DFT results

near-interface N vacancy in Al$_2$O$_3$/GaN(0001) (1.5 Å into the GaN from interface 1, the Ga face, (0001), of GaN against Al2O3, total charge +2, reaction: H in the N vacancy → the vacancy + H on a nearby anion) was studied in r2SCAN + harmonic transition-state theory (remark: one path at one site in one model; only H's modes are counted; no tunnelling; not checked against measurements), where its deuterium kinetic isotope effect (k$_H$/k$_D$) on the forward rate constant at 125 °C equals 1.5, its deuterium kinetic isotope effect (k$_H$/k$_D$) on the forward rate constant at 400 °C equals 1.4, its k$_H$/k$_D$ for the reverse reaction at 125 °C equals 5.3 and its k$_H$/k$_D$ for the reverse reaction at 400 °C equals 2.8.

one Sn atom filling a single W vacancy 5.1 Å beneath the Si-terminated (112) facet of tetragonal-phase WSi$_2$ was studied in BEEF-vdW on rescaled rev-vdW-DF2 geometries (remark: the same calculation in rev-vdW-DF2 missed its lab check on pure metals), where its energy to substitute tin for tungsten, with solid α-tin and solid tungsten as reservoirs equals 4.66 eV.

gaseous Si(SiH3)Cl2 (name: dichloro(silyl)silicon) was studied in PBE0-D3(BJ)//ωB97X-D3(BJ) (remark: not checked against measurements), where its IE_v equals 8.30 eV, its VEA equals 1.56 eV, its adiabatic electron affinity equals 2.35 eV and its E(neutral) − E(anion) at the anion's equilibrium geometry equals 2.97 eV.

an O vacancy with added H near the interface of amorphous Al2O3 on amorphous InGaZnO4 (2.4 Å into the amorphous InGaZnO4 from interface 1) was studied in TASK (remark: one site in one model; one charge is only metastable; the glass itself may hold the carrier; the passivant doesn't stay bonded at the defect; its depth differs with its charge; the same calculation in HSE06 missed its lab check), where its +2/+1 trap level above the valence band edge of amorphous InGaZnO$_4$ equals -0.64 eV.

The reaction Si-N + H2 → Si-H + H-N of one molecule with one Si-N bond in amorphous Si$_{40}$O$_{40}$N$_{18}$C$_{10}$H$_{14}$ cell representing SiOCN with 11 at.% H (at one 1.71 Å bond picked as typical, with the attacked Si bonded to 1 O and 3 N, and the leaving N to 3 Si at angles of 117° and 135° to the bond, in the product) was studied in r2SCAN+rVV10 (remark: the glass is a bond-switching model; the attacked bond doesn't fully break), where its net Bader charge of the silicon atom under attack equals 3.07 e, its q$_{Bader}$(leaving N) equals -2.06 e, its Bader charge of the molecule's attacking hydrogen equals -0.71 e and its Bader charge of the transferred hydrogen equals 0.46 e.

HCOO on Pt(111) was studied in r2SCAN+rVV10//rev-vdW-DF2 (remark: the same calculation in rev-vdW-DF2 missed its lab check), where its formation energy taking H$_2$O(g), CH$_4$(g) and H$_2$(g) as reference states equals 1.74 eV.

The (101) surface plane of copper dialuminide (I4/mcm) (outer planes as cut: Al/Al/Cu/Al at depths of 0.0/1.2/1.5/1.9 Å, axes: 6.0 × 6.0 × 4.9 Å) was studied in r2SCAN+rVV10//rev-vdW-DF2 (remark: not checked against measurements), where its WF equals 4.14 eV.

the IrSi(011) surface reaction SiClOC(CH$_3$)(CHC(CH$_3$)(O)) → SiOC(CH$_3$)(CHC(CH$_3$)(O)) + Cl (all species adsorbed, Si termination, axes b < a < c) was studied in rev-vdW-DF2, where its Si-Cl bond length in the transition state (breaking bond) equals 2.95 Å, its ν$_{imag}$ of the transition state (magnitude, slab frozen) equals 54 cm-1, its net Bader charge of the adsorbate at the transition state equals -0.95 e and its ZPVE correction to the forward barrier height equals -0.02 eV.

the gas-phase reaction [InMe2(SH)]2 → 2 InMe2(SH) was studied in ωB97M-V//PBE0-D3(BJ) (remark: not checked against measurements), where its dissociation enthalpy at 298 K equals 138.7 kJ mol⁻¹, its ΔG$_{rxn}$ at 298 K and 1 bar equals 77 kJ mol⁻¹, its ΔG$_{rxn}$ at 500 K and 1 bar equals 33 kJ mol⁻¹ and its ΔG$_{rxn}$ at 700 K and 1 bar equals -10 kJ mol⁻¹.

the bimolecular oxidative-addition reaction between Rh(CH$_2$CHCH$_2$)(CO)$_2$(g) and HI(g) producing RhH(CH$_2$CHCH$_2$)I(CO)$_2$(g) was studied in ωB97M-V//ωB97X-D3(BJ) (remark: this method missed its lab check on activation energies; part of the path wasn't followed, so the barrier may be higher), where its ΔH‡ (298 K, singlet path, vs. separated reactants) equals -0.5 kJ mol⁻¹.

Cu$_5$K$_2$Te$_5$ (Cmcm) (r2SCAN-optimized geometry with lattice parameters a < b < c) was studied in r2SCAN + Boltzmann transport with a constant mean free path (remark: this method missed its lab check; without dispersion, so weakly bound layers or chains may lie too far apart; may not be converged; so anisotropic that a polycrystal's value can lie far from the mean; numerically unsure, as it hardly conducts in one direction), where its effective carrier density derived from the magnitude of the averaged Hall coefficient at 295 K equals 0.0391 ×10²² cm⁻³.

RhCl$_2$* → RhCl* + Cl* on Rh(211) already carrying 5.6 × 10¹⁴ CO/cm² (simulation cell of 1.07 nm² in the surface plane) was studied in harmonic transition-state theory on rev-vdW-DF2 (remark: this method missed its lab check on clean surfaces' barriers), where its log10 of the rate constant of the forward reaction in s⁻¹ at 200 °C equals 8.5, its log10 of the rate constant of the forward reaction in s⁻¹ at 300 °C equals 9.2, its log10 of the rate constant of the forward reaction in s⁻¹ at 400 °C equals 9.7 and its 300 °C reverse rate constant per site at unit coverages, log10(k/s⁻¹) equals 9.6.